First-principles data

Mn₄NbBaO₈ (P4/m) / PBE+U / lattice constant a 6.554 Å / lattice constant c 4.249 Å
BiTlSe₂ (R3̄m), -1% biaxial strain in the (0001) plane / DFT-PBEsol / energy relative to the unstrained cell 1.279 meV/atom / mean in-plane stress, positive in tension -0.675 GPa
AlGaS₃ (Cc) / DFT-PBEsol / theoretical smallest direct gap 2.207 eV
ZnAu₂SiS₄ (I4̄2m), at 6 GPa / HSE06@PBE / theoretical smallest direct gap 1.532 eV
Nb₂NiSr₃O₉ (P3̄m1) / PBE+U / formation energy -3.03 eV/atom
VCaS₃ (P4mm) / SevenNet-0 (machine-learned potential) (remark: doubtful: it relaxed to a cell whose proportions differ from the given one's by over 8%) / volume 22.2 Å³/atom
NbVO₄ (I4̄m2), +0.5% biaxial strain in the (100) plane / DFT-PBEsol / density of states within about 0.2 eV of the Fermi level 0.572 states/eV per atom / spin polarisation near the Fermi level 89.67 % / largest spin moment on one atom 1.656 μB / energy relative to the unstrained cell 0.280 meV/atom / mean in-plane stress, positive in tension 1.174 GPa
ZrSiC₂ (R3m), +1.6% uniaxial strain along [0001] / rSCAN / mean electron effective mass 0.51 m_e
Ni₂Co₂Zr₃Si₅ (Pmm2) / DFT-PBE / formation energy -0.53 eV/atom
FeV₃Sr₆O₁₄ (Amm2) / PBE+U / net magnetic moment 0.29 μB/atom
Sn₃CO₈ (P3m1) / DFT-PBE / density 2.956 g/cm³ / mean distance to the nearest neighbour 1.689 Å / lattice constant a 5.838 Å / lattice constant c 9.442 Å / mean distance from the C site to its 4 nearest neighbours 1.416 Å
Al₄Te₂SeS (P3m1) / PBE+D3(BJ) / density 3.707 g/cm³ / mean distance to the nearest neighbour 2.520 Å / lattice constant a 3.857 Å / lattice constant c 16.49 Å / mean distance from the Al site to its 4 nearest neighbours 2.541 Å
Hf3V2N5 (R-3m), +3% biaxial strain in the (0001) plane / DFT-PBEsol / theoretical band gap 0.00 eV
Ru₅Si₃ (Pbam), +1.6% biaxial strain in the (001) plane / PET-OMat-S (machine-learned potential) / volume 13.4 Å³/atom
K2SnCl6 (Fm-3m), -1.2% uniaxial strain along [110] / GW (G₀W₀@PBE) / theoretical smallest direct gap 4.615 eV
WSi2 (P6/mmm) / DFT-PBEsol / density of states at the Fermi level 0.415 states/eV per atom / mean Fermi velocity 8.005 10⁵ m/s
Sb₂Se₂Te (R3m), +2% biaxial strain in the (0001) plane, other dimensions held / PET-MAD-S 1.6+D3(BJ) (machine-learned potential) / energy relative to the unstrained cell 6.634 meV/atom / mean in-plane stress, positive in tension 1.780 GPa
SnGeSi₂O₈ (Cmm2) / GW (G₀W₀@PBEsol) / theoretical band gap 4.70 eV
Bi₂PbPt₄Sb (Pmm2), +1.5% biaxial strain in the (001) plane / DFT-PBE / longest distance from Pb to its first shell of neighbours 2.927 Å / strain normal to the (001) plane -1.782 %
Al₂Cu₃Ru₃ (R3̄m) / MACE-MPA-0 (machine-learned potential) / lowest optical phonon at the zone centre (negative if imaginary) 51.24 cm⁻¹
NbBGe₂ (R3m) / SCAN / theoretical band gap 0.00 eV
Sn2GeS3 (P-3m1) / DFT-PBEsol / formation energy -0.40 eV/atom
Ga₃In₄As₃Sb₄ (Cm) / DFT (r2SCAN) / formation energy -0.29 eV/atom
NiCl₂, two-dimensional crystal, -1.2% biaxial strain in its plane / DFT (r2SCAN) / largest spin moment on one atom 1.590 μB / energy relative to the unstrained cell 2.376 meV/atom / mean in-plane stress, positive in tension -0.932 N/m
NiPtSi₂ (Pmn2₁), -0.8% biaxial strain in the (100) plane / DFT-PBE / longest distance from Ni to its first shell of neighbours 2.826 Å / strain normal to the (100) plane 0.895 %
TiSnS₂Te₂ (Pm) / PBE+D3(BJ) / density of states within about 0.2 eV of the Fermi level 0.349 states/eV per atom
10H-SiC (P3m1), at 15 GPa / PBE0@PBE / theoretical band gap 3.60 eV; vs expt.: SiC (6H) at ambient pressure: band gap 3.0 eV (approximate value)
wurtzite BN, +1.6% biaxial strain in the (11-20) plane / DFT-PBEsol / mean electron effective mass 0.42 m_e
ScYO₃ (P2/m), +1% biaxial strain in the (001) plane, other dimensions held / PET-OMAD-S+D3(BJ) (machine-learned potential) / energy relative to the unstrained cell 2.438 meV/atom / mean in-plane stress, positive in tension 3.225 GPa
SnHfS₂Se₂, two-dimensional crystal / DFT-PBEsol / work function 5.87 eV
AsSbSTe₂, two-dimensional crystal, +0.8% biaxial strain in its plane / RPBE / theoretical smallest direct gap 0.938 eV
BiSnBaKO₆ (F4̄3m), at 12 GPa / mBJ (remark: doubtful: the gap is so narrow that the bands may be inverted) / hole mass (harmonic mean over directions) 1.372 m_e